{"formula": "rhombohedral IrAl3", "sg": "R-3m, no. 166", "xc": "r2SCAN meta-GGA", "density of states within about 0.2 eV of the Fermi energy [states/eV per atom]": 0.371, "Fermi-surface average of vF [10⁵ m/s]": 6.728}
{"formula": "AgCu2Al", "sg": "F-43m", "case": "at 6 GPa", "xc": "WC", "density of states within about 0.2 eV of the Fermi energy [states/eV per atom]": 0.258, "Fermi-surface average of vF [10⁵ m/s]": 12.52}
{"formula": "orthorhombic Sn3Ge3Si4", "sg": "Imm2, no. 44", "case": "-0.75% uniaxial strain along [010]", "xc": "DFT-LDA", "remark": "doubtful", "density of states within about 0.2 eV of the Fermi energy [states/eV per atom]": 0.058}
{"formula": "IrCu2In", "sg": "R3m", "case": "at 2.5 GPa", "xc": "DFT (PBEsol)", "density of states within about 0.2 eV of the Fermi energy [states/eV per atom]": 0.488}
{"formula": "rhombohedral BiGa3Se2Te4", "sg": "R3m, no. 160", "xc": "rev-vdW-DF2", "density of states within about 0.2 eV of the Fermi energy [states/eV per atom]": 0.312}
{"formula": "hexagonal AuPdIn", "sg": "P63/mmc, no. 194", "xc": "DFT (PBEsol)", "density of states within about 0.2 eV of the Fermi energy [states/eV per atom]": 0.334}
{"formula": "monoclinic Sr2PtPd3As4", "sg": "Cm, no. 8", "case": "+1.2% biaxial strain in the (001) plane", "xc": "DFT (PBE)", "density of states within about 0.2 eV of the Fermi energy [states/eV per atom]": 0.439, "strain energy [meV per atom]": 2.607, "mean in-plane stress σ∥ (positive = tensile) [GPa]": 1.662}
{"formula": "WMo", "sg": "R3", "case": "-3.6% biaxial strain in the (10-10) plane", "xc": "LAK", "density of states within about 0.2 eV of the Fermi energy [states/eV per atom]": 0.424}
{"formula": "orthorhombic Ni2GaBi", "sg": "Pmc21, no. 26", "case": "+2.4% uniaxial strain along [001], other dimensions held", "xc": "DFT (PBEsol)", "density of states within about 0.2 eV of the Fermi energy [states/eV per atom]": 0.371, "strain energy [meV per atom]": 3.234, "tension-positive uniaxial stress [GPa]": 2.828}
{"formula": "beta-molybdenum digermanide", "xc": "PBE+SOC", "density of states within about 0.2 eV of the Fermi energy [states/eV per atom]": 0.226, "Fermi-surface average of vF [10⁵ m/s]": 3.932}
{"formula": "rhombohedral RhPt", "sg": "R-3m, no. 166", "case": "+0.8% biaxial strain in the (0001) plane", "xc": "r2SCAN meta-GGA", "density of states within about 0.2 eV of the Fermi energy [states/eV per atom]": 1.632, "Fermi-surface average of vF [10⁵ m/s]": 4.378, "strain energy [meV per atom]": 2.356, "mean in-plane stress σ∥ (positive = tensile) [GPa]": 3.513}
{"formula": "tetragonal Na4Ca2CS2", "sg": "P4/mmm, no. 123", "xc": "DFT (PBE)", "density of states within about 0.2 eV of the Fermi energy [states/eV per atom]": 0.975, "elastic stiffness coefficient c11 [GPa]": 67.29, "elastic stiffness coefficient c12 [GPa]": 25.22, "elastic stiffness coefficient c13 [GPa]": 18.06, "elastic stiffness coefficient c33 [GPa]": 24.68, "elastic stiffness coefficient c44 [GPa]": 16.03}
{"formula": "cubic Laves phase ScNi2", "xc": "DFT (PBE)", "density of states within about 0.2 eV of the Fermi energy [states/eV per atom]": 0.763}
{"formula": "hexagonal silver monofluoride", "sg": "P63/mmc, no. 194", "xc": "WC", "remark": "doubtful", "density of states within about 0.2 eV of the Fermi energy [states/eV per atom]": 0.133}
{"formula": "orthorhombic BaPd2SbBi", "sg": "Pmm2, no. 25", "case": "+1.2% biaxial strain in the (001) plane", "xc": "WC", "density of states within about 0.2 eV of the Fermi energy [states/eV per atom]": 0.554}
{"formula": "AgFeNiAl", "sg": "F-43m", "xc": "DFT (PBEsol)", "remark": "doubtful", "density of states within about 0.2 eV of the Fermi energy [states/eV per atom]": 0.750, "spin polarization around the Fermi energy [%]": -51.94}
{"formula": "tetragonal CeRuPO", "sg": "P4/nmm, no. 129", "case": "at 5 GPa", "xc": "DFT (PBE)", "remark": "doubtful: the average over energy may be far from the value at the Fermi level itself, and can even change the other way", "density of states within about 0.2 eV of the Fermi energy [states/eV per atom]": 0.264, "spin polarization around the Fermi energy [%]": -3.84}
{"formula": "trigonal NbMoN2", "sg": "P-3m1, no. 164", "case": "-2% biaxial strain in the (0001) plane", "xc": "r2SCAN meta-GGA", "density of states within about 0.2 eV of the Fermi energy [states/eV per atom]": 0.380, "Fermi-surface average of vF [10⁵ m/s]": 6.264, "strain energy [meV per atom]": 18.87, "mean in-plane stress σ∥ (positive = tensile) [GPa]": -14.85}
{"formula": "hexagonal WVSe4", "sg": "P-6m2, no. 187", "xc": "DFT (PBEsol)", "density of states within about 0.2 eV of the Fermi energy [states/eV per atom]": 0.269, "spin polarization around the Fermi energy [%]": -27.57, "highest spin magnetic moment among all atomic sites [Bohr magnetons]": 1.022}
{"formula": "CuC2N2S2", "sg": "P-1", "case": "+2% biaxial strain in the (010) plane", "xc": "PBE+D3(BJ)", "density of states within about 0.2 eV of the Fermi energy [states/eV per atom]": 0.247, "strain energy [meV per atom]": 0.612, "mean in-plane stress σ∥ (positive = tensile) [GPa]": 0.390}
{"formula": "Mo2NbN3", "sg": "P-6", "case": "+1.5% uniaxial strain along [0001], other dimensions held", "xc": "DFT (PBEsol)", "density of states within about 0.2 eV of the Fermi energy [states/eV per atom]": 0.792, "strain energy [meV per atom]": 3.970, "tension-positive uniaxial stress [GPa]": 8.206}
{"formula": "tetragonal Pb2FeNbO6", "sg": "P4/mmm, no. 123", "xc": "DFT (PBEsol)", "density of states within about 0.2 eV of the Fermi energy [states/eV per atom]": 0.321, "spin polarization around the Fermi energy [%]": -48.96, "highest spin magnetic moment among all atomic sites [Bohr magnetons]": 2.927, "expt.": "PbFe0.5Nb0.5O3 (alloy, rhombohedral perovskite, R3): ordered moment = 2.55 μB (polycrystal, for Fe, 4.2 K, neutron diffraction)"}
{"formula": "tetragonal Pb2TiNbO6", "sg": "P4/mmm, no. 123", "xc": "vdW-DF-C09", "density of states within about 0.2 eV of the Fermi energy [states/eV per atom]": 0.242, "highest spin magnetic moment among all atomic sites [Bohr magnetons]": 0.001}
{"formula": "hexagonal germanium monoselenide", "sg": "P63/mmc, no. 194", "xc": "SCAN", "density of states within about 0.2 eV of the Fermi energy [states/eV per atom]": 0.126}
{"formula": "cubic TiPdAgAl", "sg": "F-43m, no. 216", "case": "on the lattice of TiPdAgGa", "xc": "DFT (PBE)", "density of states within about 0.2 eV of the Fermi energy [states/eV per atom]": 0.540, "Fermi-surface average of vF [10⁵ m/s]": 2.397}
{"formula": "orthorhombic AuAg3In3Ga", "sg": "Amm2, no. 38", "xc": "DFT (PBEsol)", "density of states within about 0.2 eV of the Fermi energy [states/eV per atom]": 0.323}
{"formula": "hexagonal ThHg2", "sg": "P63/mmc, no. 194", "case": "-2.4% biaxial strain in the (10-10) plane", "xc": "optB88-vdW", "density of states within about 0.2 eV of the Fermi energy [states/eV per atom]": 0.546}
{"formula": "Y2RhZn", "sg": "P4/mmm", "case": "-3% biaxial strain in the (001) plane", "xc": "DFT (PBEsol)", "density of states within about 0.2 eV of the Fermi energy [states/eV per atom]": 0.689}
{"formula": "Al3Pd2", "sg": "P-3m1", "case": "on the lattice of Al3Ni2", "xc": "DFT (PBE)", "density of states within about 0.2 eV of the Fermi energy [states/eV per atom]": 0.209}
{"formula": "tetragonal ReCu", "sg": "P4/mmm, no. 123", "xc": "revPBE", "density of states within about 0.2 eV of the Fermi energy [states/eV per atom]": 0.616, "Fermi-surface average of vF [10⁵ m/s]": 5.362}
{"formula": "tetragonal KLaMn2O6", "sg": "P4/mmm, no. 123", "case": "no spin", "xc": "DFT (PBEsol)", "density of states within about 0.2 eV of the Fermi energy [states/eV per atom]": 0.759, "energy difference ΔE with respect to the ferromagnetically initialised state [meV per Mn atom]": 568.2}
{"formula": "Nb3Mo4", "sg": "C2/m", "xc": "DFT (PBE)", "density of states within about 0.2 eV of the Fermi energy [states/eV per atom]": 0.540}